Calculations on interstitial hydrogen near the interface between amorphous Al2O3 and the underlying amorphous SiO2 (4.7 Å deep in the amorphous SiO2 measured from interface #1, number of bonds: 1 to O for charge +1 e, 1 to Si for charge -1 e) with TASK (remark: one site in one model; a metastable level in HSE06; the H stays a proton, with its electrons on the stack's own atoms; not converged with the cell's size; the same calculation in HSE06 missed its lab check) yield a transition level above valence band of amorphous Al2O3 (0/-1) of 3.15 eV.